DFT results

At the DFT-r2SCAN level, Al2S3 (I41/amd) (remark: without LO-TO splitting) shows a top optical phonon of 502 cm-1.
At the r²SCAN+rVV10 level, Ce(IO3)4 (P42/n) (remark: without LO-TO splitting) shows a top optical phonon of 827 cm-1.
According to DFT-r2SCAN, Nb4NiSi (P4/mcc) (remark: without LO-TO splitting) has a top optical phonon of 442 cm-1.
According to r²SCAN+rVV10, CaPb5Br12 (C2/m) (remark: has imaginary modes; without LO-TO splitting) has a top optical phonon of 198 cm-1.
At the DFT-r2SCAN level, Al4As2O9 (Pbam) (remark: without LO-TO splitting) shows a top optical phonon of 1002 cm-1.
At the r²SCAN+U level, KMnF4 (P21/c) (remark: without LO-TO splitting) shows a top optical phonon of 637 cm-1.
According to r²SCAN+rVV10, TlGaSe2 (I4/mcm) (remark: without LO-TO splitting) has a top optical phonon of 276 cm-1.
At the r²SCAN+U level, kieserite-type MnSeO4·H2O (remark: without LO-TO splitting) shows a top optical phonon of 3323 cm-1.
According to DFT-r2SCAN, Ca2YSbO6 (Pc) (remark: without LO-TO splitting) has a top optical phonon of 692 cm-1.
According to DFT-r2SCAN, KCd4P3 (R-3m) (remark: without LO-TO splitting) has a top optical phonon of 270 cm-1.
At the DFT-r2SCAN level, Tb3NS3 (Pnma) (remark: without LO-TO splitting) shows a top optical phonon of 615 cm-1.
According to DFT-r2SCAN, HPC-bismuth oxide (remark: has imaginary modes; without LO-TO splitting) has a top optical phonon of 547 cm-1.